Calculations on the reaction O-H* + HfCl4 → O-HfCl3* + HCl at a full inhibitor layer of 1,2,4-triazole (bound by triazole + OH* → C2H2N3* + H2O; 4.2 per nm²), less one molecule per cell, on amorphous HfO2 with 6.7 OH per nm² (1.19 nm² cell, gas at 10 Pa) with transition-state theory on optB88-vdW//r2SCAN+rVV10 (remark: not checked against measurements; an unconfirmed saddle; one patch of a glass that a learned potential made; with estimated vibrations) yield an Arrhenius activation energy of the reaction from the adsorbed state at 250 °C of 1.15 eV, a log10 of the rate constant from the adsorbed state in s⁻¹ at 250 °C of 2.1 and a log10 of the reaction probability per surface collision at 250 °C of -2.0.
Calculations on the reaction HfCp(NMe2)3 → C11H22HfN3* + H* (by C-H scission; HfCp(NMe2)3 = (cyclopentadienyl)tris(dimethylamido)hafnium) at a full inhibitor layer of benzenethiol (bound by PhSH → C6H5S* + ½ H2; 2.0 per nm²), less one molecule per cell, on clean W(110) (surface cell area 1.48 nm², p = 10 Pa) with transition-state theory on r2SCAN+rVV10 (remark: not checked against measurements; with estimated vibrations) yield an Arrhenius activation energy of the reaction from the adsorbed state at 250 °C of 0.66 eV, a log10 of the pre-exponential factor for the reaction from the adsorbed state in s⁻¹ at 250 °C of 13.1, a log10 of the rate constant from the adsorbed state in s⁻¹ at 250 °C of 6.7, a log10 of the back-reaction rate constant in s⁻¹ at 250 °C of -0.5 and a log10 of the reaction probability per surface collision at 250 °C of 0.0.
With transition-state theory on r2SCAN+rVV10, we obtain for the reaction MoF5* + H2 → MoHF4* + HF on TiN(111), with a full layer of O in the places of the next N, and H on one O in three, carrying the product of O-H* + MoF6 → O-MoF5* + HF (0.93 nm² cell, gas at 10 Pa) (remark: not checked against measurements) an Arrhenius activation energy of the reaction from the adsorbed state at 250 °C of 1.45 eV, a log10 of the pre-exponential factor for the reaction from the adsorbed state in s⁻¹ at 250 °C of 9.6, a log10 of the rate constant from the adsorbed state in s⁻¹ at 250 °C of -4.4, a log10 of the back-reaction rate constant in s⁻¹ at 250 °C of 7.5 and a log10 of the reaction probability per surface collision at 250 °C of -16.7.
Calculations on the reaction Ru(tmm)(CO)3 → Ru(tmm)(CO)2* + CO* (Ru(tmm)(CO)3 = tricarbonyl(trimethylenemethane)ruthenium) at a full inhibitor layer of aniline (bound by aniline → C6H6N* + ½ H2; 4.0 per nm²), less one molecule per cell, on Ru(0001), with a quarter layer of O in hcp hollows (2×2) (1.76 nm² cell, gas at 10 Pa) with transition-state theory on rev-vdW-DF2//r2SCAN+rVV10 (remark: not checked against measurements; a higher saddle may lie on the way; from a constrained structure, not a true saddle; the top may be a constrained point on the way into the layer; with estimated vibrations) yield an Arrhenius activation energy of the reaction from the adsorbed state at 250 °C of 0.58 eV, a log10 of the rate constant from the adsorbed state in s⁻¹ at 250 °C of 4.4, a log10 of the back-reaction rate constant in s⁻¹ at 250 °C of 7.3 and a log10 of the forward turnover frequency in s⁻¹ at 250 °C, neglecting the reverse reaction of -2.2.
With transition-state theory on optB88-vdW//r2SCAN+rVV10, we obtain for the reaction MoOCl3* + H2 → MoHOCl2* + HCl on Cu2O(100) with 5.6 bridging OH per nm² (a model of copper's native oxide), carrying the product of O-H* + MoOCl4 → O-MoOCl3* + HCl (1.43 nm² cell, gas at 10 Pa) (remark: not checked against measurements; the precursor's own reaction is doubtful) an Arrhenius activation energy of the reaction from the adsorbed state at 250 °C of 1.03 eV, a log10 of the rate constant from the adsorbed state in s⁻¹ at 250 °C of -0.2, a log10 of the back-reaction rate constant in s⁻¹ at 250 °C of 11.9, a k_B T² d ln k_des/dT for the gaseous product at 250 °C of 0.30 eV, a log10 of the rate coefficient for desorption of the gaseous product in s⁻¹ at 250 °C of 11.9 and a log10 of the reaction probability per surface collision at 250 °C of -12.5.
With transition-state theory on rev-vdW-DF2//r2SCAN+rVV10, we obtain for the reaction [C6H6N]* + MoO2Cl2 → Cl* + [C6H6N]MoO2Cl at a full inhibitor layer of aniline (bound by aniline → C6H6N* + ½ H2; 3.7 per nm²) on clean Cu(110) (surface cell area 1.08 nm², p = 10 Pa) (remark: not checked against measurements; from a constrained structure, not a true saddle; the top may be a constrained point on the way into the layer; with estimated vibrations) an Arrhenius activation energy of the reaction from the adsorbed state at 400 °C of 0.63 eV, a log10 of the rate constant from the adsorbed state in s⁻¹ at 400 °C of 7.4 and a log10 of the reaction probability per surface collision at 400 °C of -5.7.
With transition-state theory on r2SCAN+rVV10, we obtain for the reaction MoF5* + H2 → MoHF4* + HF on disordered RuO2 layer on Ru(0001), with 3.8 OH per nm² (a model of ruthenium's native oxide), carrying the product of O-H* + MoF6 → O-MoF5* + HF (surface cell area 1.57 nm², p = 10 Pa) (remark: not checked against measurements; one patch of a glass that a learned potential made; the precursor's own reaction is doubtful) an Arrhenius activation energy of the reaction from the adsorbed state at 250 °C of 1.43 eV, a log10 of the pre-exponential factor for the reaction from the adsorbed state in s⁻¹ at 250 °C of 11.1, a log10 of the rate constant from the adsorbed state in s⁻¹ at 250 °C of -2.7 and a log10 of the reaction probability per surface collision at 250 °C of -15.7.
With transition-state theory on ωB97M-V//r2SCAN+rVV10, we obtain for the reaction O-H* + Si(NCO)4 → O-Si(NCO)3* + HNCO at a full inhibitor layer of (dimethylamino)trimethylsilane (bound by SiMe3(NMe2) + H* → SiC3H9* + C2H7N; 0.7 per nm²) on methylated amorphous SiO2 (a model of SiOCH), with 2.8 Si-CH3 and 1.4 OH per nm² (1.45 nm² cell, gas at 10 Pa) (remark: not checked against measurements; one patch of a glass that a learned potential made; the slab may have a lower form; with estimated vibrations) an Arrhenius activation energy of the reaction from the adsorbed state at 250 °C of 1.77 eV, a log10 of the rate constant from the adsorbed state in s⁻¹ at 250 °C of -6.0, a log10 of the back-reaction rate constant in s⁻¹ at 250 °C of -4.9, a k_B T² d ln k_des/dT for the gaseous product at 250 °C of 0.27 eV, a log10 of the rate coefficient for desorption of the gaseous product in s⁻¹ at 250 °C of 12.7 and a log10 of the reaction probability per surface collision at 250 °C of -17.1.
With transition-state theory on r2SCAN+rVV10, we obtain for the reaction O-H* + MoO2Cl2 → O-MoO2Cl* + HCl at a full inhibitor layer of pyridine (bound by pyridine → C5H4N* + H*; 2.0 per nm²), less one molecule per cell, on Mo native oxide, modeled as a-MoO3 with 4.1 OH/nm² (surface cell area 1.46 nm², p = 10 Pa) (remark: not checked against measurements; a lower path may exist; from a constrained structure, not a true saddle; its electronic state is in doubt; one patch of a glass that a learned potential made; the constraint may raise the top; with estimated vibrations) an Arrhenius activation energy of the reaction from the adsorbed state at 400 °C of 1.14 eV, a log10 of the pre-exponential factor for the reaction from the adsorbed state in s⁻¹ at 400 °C of 13.2 and a log10 of the rate constant from the adsorbed state in s⁻¹ at 400 °C of 4.7.
With transition-state theory on rev-vdW-DF2//r2SCAN+rVV10, we obtain for the reaction Ru(EtCp)2 → C14H17Ru* + H* (by C-H scission, on the surface's metal atoms; Ru(EtCp)2 = bis(ethylcyclopentadienyl)ruthenium) at a full inhibitor layer of aniline (bound by aniline → C6H6N* + ½ H2; 3.9 per nm²) on Mo(110), with half a layer of O in threefold hollows (2×1) (1.82 nm² cell, gas at 10 Pa) (remark: not checked against measurements; with estimated vibrations) an Arrhenius activation energy of the reaction from the adsorbed state at 250 °C of 3.12 eV, a log10 of the rate constant from the adsorbed state in s⁻¹ at 250 °C of -16.5, a log10 of the back-reaction rate constant in s⁻¹ at 250 °C of 9.1 and a log10 of the reaction probability per surface collision at 250 °C of -30.0.
Calculations on the reaction N-H* + MoCp2H2 → N-MoH(C5H5)2* + H2 (MoCp2H2 = bis(cyclopentadienyl)dihydridomolybdenum) at a full inhibitor layer of acetic acid (bound by AcOH + NH2* → C2H3O2* + NH3; 4.3 per nm²) on amorphous Si3N4 with surface densities of 4.3 NH2 and 4.3 NH per nm² (surface cell area 1.16 nm², p = 10 Pa) with transition-state theory on rev-vdW-DF2//r2SCAN+rVV10 (remark: not checked against measurements; a spectator ligand has slipped on or left its metal; an unconfirmed saddle; its edge-sharing tetrahedra may be unusually reactive; one patch of a glass that a learned potential made; the slab has a lower form; with estimated vibrations) yield an Arrhenius activation energy of the reaction from the adsorbed state at 250 °C of 3.11 eV, a log10 of the rate constant from the adsorbed state in s⁻¹ at 250 °C of -18.4, a log10 of the back-reaction rate constant in s⁻¹ at 250 °C of 0.6 and a log10 of the reaction probability per surface collision at 250 °C of -29.3.